PET-OMat-S (machine-learned potential) gives MgAlIn2 (space group F222) (remark: doubtful) an energy of mixing ΔE_mix (reference states: MgIn3 and MgAl3, both in space group I4/mmm) of 79.24 meV atom⁻¹.